Formula & Space group & System & Method & E_vac − E_CBM [eV] \\
\hline
(11-20)-oriented BiHgAs surface & R3m & 8.0 Å slab & PBEsol & 3.89 \\
(100)-oriented AuCsTe2Se surface & C2/c & 9.7 Å slab & PBEsol & 4.07 \\